DFT results

Si₃Ge₂Sn (No. 156); DFT-PBEsol; frequency of the lowest Γ-point optical mode (negative values denote imaginary frequencies) 52.04 cm-1
CdCN₂ (No. 166), +1.5% shear, axes [0001] and [112̄0]; N12; frequency of the lowest Γ-point optical mode (negative values denote imaginary frequencies) 180.4 cm-1
Ca2FeO2F2 (I4/mmm); HSE03; frequency of the lowest Γ-point optical mode (negative values denote imaginary frequencies) 115.5 cm-1
InAu₂Sb (No. 6), uniaxial ε_[010] = +1.5%, ε_⊥ = 0; DFT-PBEsol; frequency of the lowest Γ-point optical mode (negative values denote imaginary frequencies) 39.31 cm-1
MgPt₂In (No. 139); DFT-PBEsol; frequency of the lowest Γ-point optical mode (negative values denote imaginary frequencies) 82.44 cm-1
Pb₃Ta₂O₈ (No. 166); DFT-r2SCAN; frequency of the lowest Γ-point optical mode (negative values denote imaginary frequencies) -43.14 cm-1
Cr₃N (No. 182); DFT-HSE06; frequency of the lowest Γ-point optical mode (negative values denote imaginary frequencies) -101.0 cm-1
Cs₂AuI (No. 160); PET-MAD-S 1.6 (machine-learned potential); frequency of the lowest Γ-point optical mode (negative values denote imaginary frequencies) 38.95 cm-1
ScPt₇ (No. 225); MACE-MPA-0 (machine-learned potential); frequency of the lowest Γ-point optical mode (negative values denote imaginary frequencies) 74.01 cm-1
LaLuCu₂O₂Se₂ (No. 99); DFT-r2SCAN; frequency of the lowest Γ-point optical mode (negative values denote imaginary frequencies) 47.99 cm-1
Mg₂CdZnO₄ (No. 8), (001) biaxial strain, ε = +1%; DFT-r2SCAN; frequency of the lowest Γ-point optical mode (negative values denote imaginary frequencies) 77.61 cm-1; mean clamped-ion dielectric constant 3.661; mean long-wavelength refractive index 1.913
MoO₂ (No. 136), in the unit cell of VO₂; DFT-PBEsol; frequency of the lowest Γ-point optical mode (negative values denote imaginary frequencies) -332.2 cm-1
Sr₂MgZn (No. 123), +2.25% shear, axes [100] and [001]; PBEsol+SOC; frequency of the lowest Γ-point optical mode (negative values denote imaginary frequencies) 79.09 cm-1
Ga₆P₃As₂Sb (No. 156); DFT-PBEsol; frequency of the lowest Γ-point optical mode (negative values denote imaginary frequencies) 33.12 cm-1; direction-averaged lattice contribution to the thermal conductivity at 300 K 18.54 W m⁻¹ K⁻¹; lattice contribution to the thermal conductivity normal to the c axis at 300 K 22.64 W m⁻¹ K⁻¹; average κ_L at 300 K (isotopically pure) 18.97 W m⁻¹ K⁻¹
beta-GaSe, (101̄0) biaxial strain, ε = -1%; rVV10; frequency of the lowest Γ-point optical mode (negative values denote imaginary frequencies) 18.99 cm-1
Rb₂CrBr₄ (No. 139); DFT-r2SCAN; frequency of the lowest Γ-point optical mode (negative values denote imaginary frequencies) 48.43 cm-1